Q: What does rev-vdW-DF2 give for SiCl4 adsorbed on Ni/Si-terminated NiSi(111) precovered with 1.3 iPr-amd per nm² (1.54 nm² cell, iPr-amd: N,N'-diisopropylacetamidinate) (remark: this method missed its lab check on clean surfaces)?
A: The adsorption energy (negative if bound) is -0.47 eV.

Q: What does optB88-vdW//rev-vdW-DF2 give for O-precovered Ir(111) (9.7 O per nm²) with adsorbed N2O (cell cross-section 1.03 nm^2) (remark: the same calculation in rev-vdW-DF2 missed its lab check on clean surfaces; the search may have missed a lower arrangement of the layer)?
A: The adsorption energy (negative if bound) is -0.30 eV.

Q: What does r2SCAN+rVV10//rev-vdW-DF2 give for atomic chlorine adsorbed on ruthenium (0001) with chlorine preadsorbed at 5.9 atoms/nm² (cell cross-section 1.02 nm^2) (remark: the same calculation in rev-vdW-DF2 missed its lab check on clean surfaces)?
A: The adsorption energy (negative if bound) is -3.44 eV and the change in adsorption energy from the clean surface (positive if weaker) is 0.76 eV.

Q: What does RPBE//rev-vdW-DF2 give for HI on (CH3)3CN-precovered Mo(110) (2.9 (CH3)3CN/nm²) (cell cross-section 1.75 nm^2) (remark: the same calculation in rev-vdW-DF2 missed its lab check on clean surfaces)?
A: The adsorption energy (negative if bound) is 0.45 eV.

Task: estimate the r2SCAN+rVV10 result for EtOH adsorbed on fluorinated rutile GeO2(110), with 5.6 terminal F and 5.6 bridging F per nm² (coverage 0.93 per nm², intact) (remark: not checked against measurements; the gap nearly closes, so it's sensitive to the cell and method; depends on the slab's thickness).
Answer: adsorption energy (negative if bound) -0.51 eV

Q: What does ωB97M-V//r2SCAN+rVV10 give for B2H6 adsorbed on chlorinated monoclinic HfO2(-111), with 2.3 terminal Cl and 6.9 bridging Cl per nm² (coverage 0.76 per nm², intact) (remark: not checked against measurements)?
A: The adsorption energy (negative if bound) is -0.28 eV.

Task: estimate the ωB97M-V//r2SCAN+rVV10 result for Zr(NEtMe)4 adsorbed on Ge(100)-(2×1), with one OH and one H on each dimer, and every OH on the same side of the row (molecularly adsorbed at 0.39 per nm²) (remark: not checked against measurements; at best metastable, as a reacted form is lower in r2SCAN+rVV10).
Answer: adsorption energy (negative if bound) -1.35 eV

Task: estimate the HSE06-D3//r2SCAN+rVV10 result for AsH3 adsorbed on bare bixbyite In2O3(111) (coverage 0.56 per nm², intact) (remark: not checked against measurements; at best metastable, as a reacted form is lower in r2SCAN+rVV10).
Answer: adsorption energy (negative if bound) -0.68 eV

Task: estimate the optB88-vdW//rev-vdW-DF2 result for RuCl4 adsorbed on Ru/Si-terminated CsCl-type RuSi(110) precovered with 7.2 CH3 per nm² (0.97 nm² cell) (remark: the same calculation in rev-vdW-DF2 missed its lab check on clean surfaces; the surface itself rearranges; the layer rearranges into a higher form than its reference, and a lower one may exist).
Answer: adsorption energy (negative if bound) -1.70 eV and change in adsorption energy from the clean surface (positive if weaker) 2.57 eV

Task: estimate the r2SCAN+rVV10//rev-vdW-DF2 result for O2(ad) on a Rh(211) slab preloaded with 1.7 C5H4Et groups per nm² (cell cross-section 1.78 nm^2) (remark: the same calculation in rev-vdW-DF2 missed its lab check on clean surfaces; it may split as it lands; the slab's lower magnetic state isn't used).
Answer: adsorption energy (negative if bound) -2.28 eV

Task: estimate the ωB97M-V//r2SCAN+rVV10 result for MgCp2 adsorbed on GaN(0001), with NH2 on three in four of the top Ga atoms and NH3 on the rest (molecularly adsorbed at 0.95 per nm²) (remark: not checked against measurements; the slab has an unscreened polarization field).
Answer: adsorption energy (negative if bound) -0.57 eV

Task: estimate the r2SCAN+rVV10 result for SiH(NMe2)3 adsorbed on hydroxylated β-Ga2O3(010), with 5.8 terminal OH and 5.8 bridging OH per nm² (coverage 0.73 per nm², intact) (remark: not checked against measurements).
Answer: adsorption energy (negative if bound) -0.99 eV

Q: What does RPBE-D3//r2SCAN+rVV10 give for ZrCl4 adsorbed on bare tetragonal SrTiO3(001), TiO2-ended (coverage 0.83 per nm², intact) (remark: not checked against measurements; the real surface's reconstruction is left out)?
A: The adsorption energy (negative if bound) is -4.11 eV.

Task: estimate the rev-vdW-DF2 result for adsorbed SiCl4 on the Si-terminated tetragonal-phase WSi2(112) slab with a preadsorbed N(CH3)2 coverage of 4.0 nm⁻² (cell cross-section 1.24 nm^2) (remark: this method missed its lab check on clean surfaces).
Answer: adsorption energy (negative if bound) -0.36 eV and change in adsorption energy from the clean surface (positive if weaker) 0.05 eV

Q: What does r2SCAN+rVV10 give for SF6 adsorbed on bare wurtzite ZnO(10-10) (coverage 0.75 per nm², intact) (remark: not checked against measurements)?
A: The adsorption energy (negative if bound) is -0.39 eV.

Task: estimate the optB88-vdW//rev-vdW-DF2 result for AlH(CH3)2 adsorbed on Al-terminated γ-TiAl(110) precovered with 17.5 Al per nm² (1.37 nm² cell) (remark: the same calculation in rev-vdW-DF2 missed its lab check on clean surfaces; an adsorbed state may be short-lived).
Answer: adsorption energy (negative if bound) -1.45 eV and change in adsorption energy from the clean surface (positive if weaker) 0.05 eV

Task: estimate the r2SCAN+rVV10 result for BCl3(ads) on diamond(111) with one C–H bond per topmost C atom (molecularly adsorbed at 1.14 per nm²) (remark: not checked against measurements).
Answer: adsorption energy (negative if bound) -0.33 eV

Task: estimate the RPBE//rev-vdW-DF2 result for SiH3Cl adsorbed on Si-terminated IrSi(011) (axes b < a < c) precovered with 4.4 PF3 per nm² (cell cross-section 1.57 nm^2) (remark: the same calculation in rev-vdW-DF2 missed its lab check on clean surfaces).
Answer: adsorption energy (negative if bound) 0.25 eV

Task: estimate the RPBE-D3//r2SCAN+rVV10 result for C2H6 adsorbed on hydroxylated rutile SnO2(110), with 4.7 terminal OH and 4.7 bridging OH per nm² (coverage 0.78 per nm², intact) (remark: not checked against measurements; depends on the slab's thickness).
Answer: adsorption energy (negative if bound) -0.24 eV

Task: estimate the RPBE-D3//r2SCAN+rVV10 result for PH3 adsorbed on α-cristobalite SiO2(101) with 4.9 NH2 per nm² (molecularly adsorbed at 0.61 per nm²) (remark: not checked against measurements; the surface is metastable, as it has a lower form).
Answer: adsorption energy (negative if bound) -0.29 eV

Task: estimate the rev-vdW-DF2 result for Si2Cl6* on Si-terminated CoSi2(111) at a preadsorbed Cp coverage of 3.4 nm⁻² (cell cross-section 1.49 nm^2) (remark: this method missed its lab check on clean surfaces; the search may have missed a lower arrangement of the layer).
Answer: adsorption energy (negative if bound) -0.55 eV

Q: What does rev-vdW-DF2 give for SiF3CH3(ads) on Ti5Si3(0001) with Si/Ti termination (remark: this method missed its lab check; the program warned about an electronic state)?
A: The adsorption energy (negative if bound) is -1.39 eV and the formation energy (against CH4(g), SiH4(g), HF(g) and H2(g)) is -5.25 eV.

Task: estimate the rev-vdW-DF2 result for Al(C2H5)3 adsorbed on Al-terminated Al3Ti(110) precovered with 10.0 Cl per nm² (1.4 nm² cell) (remark: this method missed its lab check on clean surfaces; the surface itself rearranges; the layer has a lower arrangement that the search missed; may include a further rebuilding of the surface).
Answer: adsorption energy (negative if bound) -0.79 eV

Task: estimate the rev-vdW-DF2 result for adsorbed SiH3N(CH3)2 on the Si-terminated tetragonal-phase MoSi2(112) slab with a preadsorbed N(CH3)2 coverage of 4.0 nm⁻² (cell cross-section 1.24 nm^2) (remark: this method missed its lab check on clean surfaces).
Answer: adsorption energy (negative if bound) -0.37 eV